When CdHg3Zn4S8 (P3m1) is calculated with PET-OMat-S+D3(BJ) (machine-learned potential), the modulus of rigidity (Hill average) is 21.71 GPa, the Young's modulus E in the Hill approximation is 58.49 GPa, the c11 is 88.57 GPa, the c12 is 49.39 GPa, the c13 is 45.29 GPa and the c33 is 120.1 GPa. When V4NiGaC2 (P-6m2) is calculated with MACE-MPA-0 (machine-learned potential), the modulus of rigidity (Hill average) is 47.22 GPa, the Young's modulus E in the Hill approximation is 129.7 GPa, the c11 is 275.1 GPa, the c12 is 120.4 GPa, the c13 is 133.8 GPa and the c33 is 216.9 GPa. We ran MACE-MPA-0 (machine-learned potential) on LuZr3 (Pmm2, No. 25) and found that its modulus of rigidity (Hill average) is 40.15 GPa, its Young's modulus E in the Hill approximation is 103.3 GPa, its Voigt-Reuss-Hill Poisson ratio ν_VRH is 0.287, its polycrystalline longitudinal sound velocity is 4.193 km/s, its polycrystalline transverse sound velocity is 2.292 km/s and its Debye characteristic temperature from elastic data is 262.5 K. When AlCu4Sc (F-43m, No. 216) is calculated with PET-MAD-S 1.6 (machine-learned potential), the modulus of rigidity (Hill average) is 59.72 GPa, the Young's modulus E in the Hill approximation is 152.7 GPa, the c11 is 168.7 GPa, the c12 is 88.16 GPa, the c44 is 77.81 GPa and the Voigt-Reuss-Hill Poisson ratio ν_VRH is 0.279. We ran PET-MAD-S 1.6 (machine-learned potential) on CGa2Ti6 (P4/mmm, No. 123) and found that its modulus of rigidity (Hill average) is 53.01 GPa, its Young's modulus E in the Hill approximation is 139.1 GPa, its c11 is 222.0 GPa, its c12 is 95.92 GPa, its c13 is 89.59 GPa and its c33 is 142.5 GPa. We ran EAM (force field) on TaTi2W3 (P3m1, No. 156) and found that its modulus of rigidity (Hill average) is 85.87 GPa, its Young's modulus E in the Hill approximation is 223.0 GPa, its c11 is 319.4 GPa, its c12 is 123.5 GPa, its c13 is 107.6 GPa and its c33 is 343.4 GPa. We ran PET-OMat-S (machine-learned potential) on Cd5S2SeTe2 (R3m, No. 160) and found that its modulus of rigidity (Hill average) is 14.96 GPa, its Young's modulus E in the Hill approximation is 40.13 GPa, its c11 is 62.03 GPa, its c12 is 33.19 GPa, its c13 is 29.01 GPa and its c33 is 71.89 GPa. We ran PET-OMat-S (machine-learned potential) on Nb3Cu2Al (P4/mmm) and found that its modulus of rigidity (Hill average) is 51.77 GPa, its Young's modulus E in the Hill approximation is 139.6 GPa, its c11 is 226.4 GPa, its c12 is 118.8 GPa, its c13 is 122.7 GPa and its c33 is 198.7 GPa. We ran LDA on CdO (Pm-3n) and found that its modulus of rigidity (Hill average) is 12.54 GPa, its Young's modulus E in the Hill approximation is 36.03 GPa, its c11 is 128.3 GPa, its c12 is 77.50 GPa and its c44 is 7.49 GPa. We ran PET-MAD-S 1.6 (machine-learned potential) on CdLi2Sb2Zn (R3m, No. 160) and found that its modulus of rigidity (Hill average) is 27.50 GPa, its Young's modulus E in the Hill approximation is 67.75 GPa, its c11 is 81.77 GPa, its c12 is 23.74 GPa, its c13 is 19.51 GPa and its c33 is 89.98 GPa. We ran PET-OMat-S (machine-learned potential) on NbO4Y (P2/c, No. 13) and found that its modulus of rigidity (Hill average) is 62.18 GPa, its Young's modulus E in the Hill approximation is 162.8 GPa, its ΔE (vs. I41/a phase) is 0.310 meV atom⁻¹, its Voigt-Reuss-Hill Poisson ratio ν_VRH is 0.309, its polycrystalline longitudinal sound velocity is 6.461 km/s and its polycrystalline transverse sound velocity is 3.396 km/s. We ran MACE-MPA-0 (machine-learned potential) on TbMn2B2 (I4/mmm) (remark: not the ground state) and found that its modulus of rigidity (Hill average) is 79.85 GPa, its Young's modulus E in the Hill approximation is 196.0 GPa, its c11 is 236.0 GPa, its c12 is 103.8 GPa, its c13 is 66.37 GPa and its c33 is 163.7 GPa. We ran MACE-MPA-0 (machine-learned potential) on Cd4S3SeTe2Zn2 (C2, No. 5) and found that its modulus of rigidity (Hill average) is 16.11 GPa, its Young's modulus E in the Hill approximation is 43.19 GPa, its ω_max(Γ) of the simulation cell is 257.3 cm-1, its E_mix (ref. Cd2ZnS2Te and Cd2ZnSe2Te, both Imm2) is 2.149 meV atom⁻¹, its Voigt-Reuss-Hill Poisson ratio ν_VRH is 0.341 and its polycrystalline longitudinal sound velocity is 3.651 km/s. We ran GGA-PBEsol on CuIn3P2Te2 (P-4m2, No. 115) and found that its modulus of rigidity (Hill average) is 25.09 GPa, its Young's modulus E in the Hill approximation is 65.76 GPa, its c11 is 95.77 GPa, its c12 is 31.41 GPa, its c13 is 46.75 GPa and its c33 is 79.77 GPa. When Ga2Ni4TiY (P-6m2, No. 187) is calculated with SevenNet-l3i5 (machine-learned potential), the modulus of rigidity (Hill average) is 34.61 GPa, the Young's modulus E in the Hill approximation is 95.56 GPa, the c11 is 198.9 GPa, the c12 is 121.8 GPa, the c13 is 101.2 GPa and the c33 is 165.7 GPa. We ran SevenNet-l3i5+D3(BJ) (machine-learned potential) on CdTe3Zn2 (Cc, No. 9) and found that its modulus of rigidity (Hill average) is 15.65 GPa, its Young's modulus E in the Hill approximation is 42.17 GPa, its Voigt-Reuss-Hill Poisson ratio ν_VRH is 0.348, its polycrystalline longitudinal sound velocity is 3.423 km/s, its polycrystalline transverse sound velocity is 1.654 km/s and its Debye characteristic temperature from elastic data is 177.6 K. We ran LDA on CsH2PtRb (R3m, No. 160) and found that its modulus of rigidity (Hill average) is 4.87 GPa, its Young's modulus E in the Hill approximation is 13.37 GPa, its c11 is 25.21 GPa, its c12 is 15.93 GPa and its c13 is 11.10 GPa. We ran GGA-PBEsol on BaI4Li2 (C2/m, No. 12) (remark: doubtful: it relaxed to a cell whose proportions differ from the given one's by over 8%) and found that its modulus of rigidity (Hill average) is 3.58 GPa, its Young's modulus E in the Hill approximation is 9.15 GPa, its Voigt-Reuss-Hill Poisson ratio ν_VRH is 0.279, its polycrystalline longitudinal sound velocity is 1.685 km/s, its polycrystalline transverse sound velocity is 0.933 km/s and its Debye characteristic temperature from elastic data is 92.03 K. We ran SevenNet-l3i5 (machine-learned potential) on Cu2O6RbSc3 (C2/m, No. 12) and found that its modulus of rigidity (Hill average) is 28.01 GPa, its Young's modulus E in the Hill approximation is 77.08 GPa, its ω_max(Γ) of the simulation cell is 625.7 cm-1, its Voigt-Reuss-Hill Poisson ratio ν_VRH is 0.376, its polycrystalline longitudinal sound velocity is 5.750 km/s and its polycrystalline transverse sound velocity is 2.565 km/s. When Pb2Cd2S3Se (R-3m) is calculated with PET-OMAD-S (machine-learned potential), the modulus of rigidity (Hill average) is 26.50 GPa, the Young's modulus E in the Hill approximation is 69.69 GPa, the c11 is 93.66 GPa, the c12 is 43.49 GPa, the c13 is 49.88 GPa and the c33 is 91.20 GPa. When AlGa3P3Sb (P3m1, No. 156) is calculated with GGA-PBEsol, the modulus of rigidity (Hill average) is 38.89 GPa, the Young's modulus E in the Hill approximation is 99.06 GPa, the c11 is 126.0 GPa, the c12 is 51.99 GPa, the c13 is 35.63 GPa and the c33 is 158.1 GPa. We ran PET-OMat-S (machine-learned potential) on CsKNa2Te2 (P4mm, No. 99) and found that its modulus of rigidity (Hill average) is 7.27 GPa, its Young's modulus E in the Hill approximation is 18.78 GPa, its c11 is 28.21 GPa, its c12 is 6.07 GPa, its c13 is 11.59 GPa and its c33 is 20.92 GPa. When AuRuSn4 (P4/mmm, No. 123) is calculated with PET-OMat-S (machine-learned potential), the modulus of rigidity (Hill average) is 16.31 GPa, the Young's modulus E in the Hill approximation is 45.48 GPa, the c11 is 94.40 GPa, the c12 is 69.59 GPa, the c13 is 56.68 GPa and the c33 is 89.68 GPa. We ran vdW-DF-cx on As2Sr2Zn (P3m1, No. 156) and found that its modulus of rigidity (Hill average) is 16.40 GPa, its Young's modulus E in the Hill approximation is 43.31 GPa, its c11 is 80.29 GPa, its c12 is 29.60 GPa, its c13 is 23.14 GPa and its c33 is 56.20 GPa.